Ga on Ir's site in amorphous Ir45Ta55, mean over sites | DFT-r2SCAN (remark: not checked against measurements; a learned potential made the glass; only 2 sites gave a value) | substitution energy relative to bulk Ga and bulk Ir 0.49 eV
RuCp2 adsorbed on AlN(10-10), with one OH on each top Al and one H on each top N, coverage 1.08 per nm², intact | r2SCAN+rVV10 (remark: not checked against measurements; the surface is metastable, as it has a lower form) | E_ads (negative for stable adsorption) -0.60 eV